DFT-HSE06 gives CsRbCdFeH6 (P3m1) a calculated E_g^dir of 3.601 eV, a polycrystalline shear modulus in the Voigt-Reuss-Hill approximation of 13.50 GPa, an isotropic Young's modulus in the Voigt–Reuss–Hill (VRH) scheme of 33.95 GPa, an elastic stiffness c11 of 34.32 GPa, an elastic stiffness c12 of 13.73 GPa and an elastic stiffness c13 of 0.42 GPa.
DFT-HSE06 gives BaAg2ZrTeS2Se (P1) a calculated E_g^dir of 2.221 eV.
DFT-r2SCAN gives ScB3N4 (P-43m) a calculated E_g^dir of 3.991 eV.
DFT-PBEsol predicts that SbGaO2Se (P4mm) (+1.5% biaxial strain in the (001) plane, other dimensions held) has a calculated E_g^dir of 1.306 eV.
mBJ gives In3PAsSb (Pm) ((001) in-plane biaxial strain of +2%) a calculated E_g^dir of 0.182 eV.
DD-r2SCANH predicts that TlAt (Fm-3m) has a calculated E_g^dir of 2.692 eV.
MS1 predicts that TiSiC2 (Pmc21) (on the lattice of HfSiC2) has a calculated E_g^dir of 0.867 eV.
DFT (LDA) predicts that ZnAl2SnN4 (Pm) has a calculated E_g^dir of 0.851 eV.